| Crystal | Symmetry | System | Theory | Remark | Result |
|---|---|---|---|---|---|
| 2H-VS2 | P63/mmc | - | r²SCAN+rVV10 | - | formation energy -1.05 eV/atom |
| Al2TaTi | Pmmn | (011) face | r²SCAN | - | surface formation energy 2.01 J m⁻² |
| SnSrF6 | P4_2/m | (102) face, against: CdTe | band alignment (HSE06, as a correction to r²SCAN+rVV10) | - | HSE06 CBO vs. CdTe at the lowest-energy facet 0.54 eV; VBO for holes coming from CdTe (HSE06, most stable face) 5.32 eV; barrier height min(Φ_e, Φ_h) from CdTe at the HSE06 level 0.54 eV |
| RaSi2O5 | Pnma | (100) face | r²SCAN | - | ionization potential (semilocal DFT) 5.10 eV; electron affinity (semilocal DFT) -0.09 eV |
| SnRu2Tm2 | P4/mbm | (201) face | RPBE | - | RPBE adsorption energy of N -1.04 eV |
| Al2La | P6/mmm | (10-12) face | r²SCAN | - | surface formation energy 1.17 J m⁻² |
| Rh2CuKSe4 | R3m | - | r²SCAN+rVV10 | - | ρ_calc 6.32 g/cm3; E_compound − E_competing phases 85 meV/atom; cohesive energy E_c 4.00 eV/atom |
| Sr2MgWO6 | I4/m | (112) surface | r²SCAN | perhaps lowered by a distortion | surface formation energy 1.22 J m⁻² |
| Ba4CsSi5 | Cmcm | - | r²SCAN+rVV10 | - | ρ_calc 3.83 g/cm3; E_compound − E_competing phases 39 meV/atom; cohesive energy E_c 3.82 eV/atom; density of states at the Fermi energy 0.60 per eV per atom |
| Zn5MgO6 | Cm | - | HSE06 | - | theoretical VBM–CBM gap 2.81 eV |
| Sr3K2O4 | R-3m | - | r²SCAN+rVV10 | - | ρ_calc 4.03 g/cm3; E_compound − E_competing phases 67 meV/atom; cohesive energy E_c 4.49 eV/atom |
| Ca2SnSe3 | C2/c | - | r²SCAN | - | shear modulus G 32 GPa; E-modulus 79 GPa |
| Ga4PtRu2 | I4/mmm | (105) face | r²SCAN | - | surface formation energy 1.51 J m⁻² |
| Mg9Zn2As4Te5 | R-3m | - | HSE06 | - | theoretical VBM–CBM gap 1.17 eV |
| Mg2CaSbI3 | P-3m1 | - | HSE06 | - | theoretical smallest direct gap 2.54 eV |
| NiHfSi | Pnma | (210) face, spin polarization neglected | r²SCAN | - | surface formation energy 2.18 J m⁻² |